DFT results

Ru(acac)3* → Ru(acac)2* + acac* on O-precovered Ru(0001) (5.0 O/nm²), 1.59 nm² cell, acac: acetylacetonate | harmonic transition-state theory on RPBE//rev-vdW-DF2 (remark: the barrier may be far too high, as the path may not begin at the reactant's lowest pose; any barrier to entering the layer is left out; DFT didn't follow the whole path; may be too fast, as any rise to the separated fragments isn't counted) | log10 of the reaction probability per collision from the gas (300 °C, if the layer doesn't block it) -36.2
CH$_3$CH$_2$OH* → CH$_2$CH$_2$OH* + H* on Mo(110) precovered with 2.7 CH$_2$CHCH$_2$/nm², in-plane cell area 1.12 nm² | harmonic transition-state theory on rev-vdW-DF2 (remark: this method missed its lab check on clean surfaces' barriers; any barrier to entering the layer is left out) | log10 of the reaction probability per collision from the gas (300 °C, if the layer doesn't block it) -3.8
Rh(CH$_2$CHCH$_2$)(CO)$_2$* → Rh(CO)$_2$* + CH$_2$CHCH$_2$* on CO-precovered Rh(111) (7.9 CO/nm²), in-plane cell area 1.01 nm² | harmonic transition-state theory on RPBE//rev-vdW-DF2 (remark: the barrier may be too high, as the path starts above the reactants' lowest state; the layer rearranges into a higher form than its reference, and a lower one may exist; a lower path may have been missed; may be too fast, as any rise to the separated fragments isn't counted) | log10 of the reaction probability per collision from the gas (300 °C, if the layer doesn't block it) -20.8
SiHCl$_3$(ads) → SiHCl$_2$(ads) + Cl(ads) on Si-terminated NbSi$_2$(10$\bar{1}$2) at an Cl precoverage of 9.1 nm⁻², in-plane cell area 1.53 nm² | harmonic transition-state theory on optB88-vdW//rev-vdW-DF2 (remark: the same calculation in rev-vdW-DF2 missed its lab check on clean surfaces' barriers; the layer has a lower arrangement that the search missed; the surface itself rearranges; counts from the reactant's rearranged layer; the top may be too high, as its layer is in a higher form than the reactant's; the search may have missed a lower arrangement of the layer; may include a further rebuilding of the surface) | log10 of the reaction probability per collision from the gas (300 °C, if the layer doesn't block it) -20.1
the reaction Zn(C2H5)2* → Zn(C2H5)* + C2H5* on Ir(111) precovered with 2.5 Me-amd per nm², 1.61 nm² cell, Me-amd: N,N'-dimethylacetamidinate | harmonic transition-state theory on r²SCAN+rVV10//rev-vdW-DF2 (remark: the same calculation in rev-vdW-DF2 missed its lab check on clean surfaces' barriers; the saddle is mainly another motion than the bond's breaking; may be too fast, as any rise to the separated fragments isn't counted) | log10 of the reaction probability per collision from the gas (300 °C, if the layer doesn't block it) 0.0
SiHCl$_3$* → SiHCl$_2$* + Cl* on Br-precovered, Si-terminated tetragonal MoSi$_2$(112) (6.5 Br/nm²), in-plane cell area 1.24 nm² | harmonic transition-state theory on r²SCAN+rVV10//rev-vdW-DF2 (remark: the same calculation in rev-vdW-DF2 missed its lab check on clean surfaces' barriers; the layer has a lower arrangement that the search missed; the barrier may be too high, as the path starts above the reactants' lowest state; the surface itself rearranges; counts from the reactant's rearranged layer; the top may be too high, as its layer is in a higher form than the reactant's) | log10 of the reaction probability per collision from the gas (300 °C, if the layer doesn't block it) -22.3
splitting of surface-bound AlH(CH$_3$)$_2$ into adsorbed Al(CH$_3$)$_2$ and one hydrogen adatom on the aluminum-terminated (100) face of RuAl precovered with 22.3 ruthenium atoms per square nanometer, in-plane cell area 1.07 nm² | harmonic transition-state theory on r²SCAN+rVV10//rev-vdW-DF2 (remark: the same calculation in rev-vdW-DF2 missed its lab check on clean surfaces' barriers; the layer has a lower arrangement that the search missed; the program warned about an electronic state; the layer is metastable) | log10 of the reaction probability per collision from the gas (300 °C) 0.0
the reaction Mo(PF3)6* → Mo(PF3)5* + PF3* on Si-terminated Mo3Si(110) | harmonic transition-state theory on optB88-vdW//rev-vdW-DF2 (remark: the same calculation in rev-vdW-DF2 missed its lab check on barriers) | log10 of the reaction probability per collision from the gas (300 °C) -9.4
reaction SiH3CH3* → SiH2CH3* + H* on Si-terminated CoSi2(111) precovered with 2.7 Me-amd per nm², 1.49 nm² cell, Me-amd: N,N'-dimethylacetamidinate | harmonic transition-state theory on RPBE//rev-vdW-DF2 (remark: the layer has a lower arrangement that the search missed; counts from the reactant's rearranged layer; the top may be too high, as its layer is in a higher form than the reactant's) | log10 of the reaction probability per collision from the gas (300 °C, if the layer doesn't block it) -19.9
reaction Ni(dmap)2* → Ni(CH3N(CH3)CH2C(CH3)O)(dmap)* + H* on Al/Ni-terminated NiAl(110) precovered with 1.8 CH3CH(CH2)CH3 per nm², 1.64 nm² cell, dmap: 1-dimethylamino-2-propoxide | harmonic transition-state theory on RPBE//rev-vdW-DF2 (remark: the barrier may be far too high, as the path may not begin at the reactant's lowest pose; any barrier to entering the layer is left out; may be too fast, as any rise to the separated fragments isn't counted) | log10 of the reaction probability per collision from the gas (300 °C, if the layer doesn't block it) -19.4
reaction Cu(dmap)2* → Cu(CH$_3$N(CH$_3$)CH$_2$C(CH$_3$)O)(dmap)* + H* on Al-terminated θ-CuAl$_2$(001) precovered with 2.7 CH$_3$CH(CH$_2$)CH$_3$ per nm², 1.83 nm² cell, dmap: 1-dimethylamino-2-propoxide | harmonic transition-state theory on RPBE//rev-vdW-DF2 (remark: the surface itself rearranges; the search may have missed a lower arrangement of the layer; any barrier to entering the layer is left out; may be too fast, as any rise to the separated fragments isn't counted) | log10 of the reaction probability per collision from the gas (300 °C, if the layer doesn't block it) -18.6